Computed values

formula & symmetry & method & shear modulus [GPa] & Young's modulus [GPa] & Poisson ratio & density [g/cm³] & hydrostatic bulk modulus [GPa] & universal anisotropy index & experiment \\
\hline
CuMnCrS4 & Imma, orthorhombic & DFT (r2SCAN) & 43.7 & 113 & 0.30 & 4.16 & 92.9 & 0.09 & - \\
phosphorus trioxide & P21, monoclinic & r2SCAN+rVV10 & 19.3 & 46.0 & 0.19 & 2.61 & 18.7 & 3.3 & P2O3 (monoclinic, P21/m): density 2.135 g/cm³ \\
A-site-ordered perovskite EuCu3Fe4O12 & - & r2SCAN+U & 98.0 & 254 & 0.30 & 6.25 & 206 & 0.01 & - \\
Ti4GeSiC2 & P-6m2, hexagonal & DFT (r2SCAN) & 121 & 294 & 0.21 & 5.02 & 170 & 0.07 & - \\
Y2Pd3Si2 & C2/m, monoclinic & DFT (r2SCAN) & 51.8 & 136 & 0.32 & 7.26 & 123 & 0.90 & - \\
Au2PdAl & Fmmm & DFT (r2SCAN) & 33.8 & 94.4 & 0.40 & 13.7 & 151 & 1.1 & - \\
La3Rh2 & R-3c, rhombohedral & DFT (r2SCAN) & 16.7 & 45.0 & 0.35 & 7.02 & 49.9 & 0.05 & - \\
NbMoNi6 & Pmm2, orthorhombic & DFT (r2SCAN) & 91.2 & 243 & 0.33 & 9.53 & 243 & 0.45 & - \\
Cu4Ag3 & I4/mmm, tetragonal & DFT (r2SCAN) & 33.2 & 91.7 & 0.38 & 9.82 & 128 & 3.9 & - \\
Ca4MnO5 & I4/m, tetragonal & r2SCAN+U & 78.6 & 195 & 0.24 & 3.72 & 123 & 0.01 & - \\
LuCuO2 & R-3m, rhombohedral & DFT (r2SCAN) & 40.1 & 110 & 0.37 & 7.76 & 131 & 3.5 & - \\
ScIn2 & Cmmm, orthorhombic & DFT (r2SCAN) & 40.8 & 102 & 0.25 & 6.73 & 68.5 & 0.07 & - \\
Sc3RuZn8 & R3m, rhombohedral & DFT (r2SCAN) & 66.2 & 163 & 0.23 & 6.78 & 102 & 0.02 & - \\
SrMgAgZn & R3m, rhombohedral & DFT (r2SCAN) & 16.9 & 43.9 & 0.30 & 4.56 & 33.9 & 0.94 & - \\
Ni5Pt4Cu & C2/m, monoclinic & DFT (r2SCAN) & 87.4 & 231 & 0.32 & 14.8 & 220 & 0.75 & - \\
In4Bi3 & R-3, rhombohedral & r2SCAN+rVV10 & 8.2 & 23.2 & 0.41 & 8.71 & 39.9 & 1.7 & - \\
Y5MgS6 & C2/m & DFT (r2SCAN) & 50.0 & 128 & 0.28 & 4.44 & 95.0 & 1.6 & - \\
KNaSmNbO5 & P4/nmm & DFT (r2SCAN) & 41.8 & 108 & 0.29 & 4.81 & 83.6 & 0.75 & - \\
potassium hexachloromolybdate(III) & P21/c, monoclinic & r2SCAN+U+rVV10 & 10.6 & 27.5 & 0.30 & 2.62 & 22.4 & 0.18 & - \\
BaPdSb & P-6m2, hexagonal & r2SCAN+rVV10 & 21.9 & 58.3 & 0.33 & 6.82 & 55.6 & 0.48 & - \\
Sc5Co4Cu & P4/mmm, tetragonal & DFT (r2SCAN) & 57.7 & 145 & 0.25 & 5.50 & 98.4 & 0.02 & - \\
LaSb3Se6 & P21/m & r2SCAN+rVV10 & 12.8 & 33.7 & 0.32 & 5.64 & 28.8 & 2.8 & - \\
Hf4PdPt & P4/mmm & DFT (r2SCAN) & 62.3 & 164 & 0.32 & 14.6 & 150 & 0.73 & - \\
ZrAuGaAl & Pmmm & DFT (r2SCAN) & 59.5 & 154 & 0.30 & 9.17 & 126 & 0.26 & - \\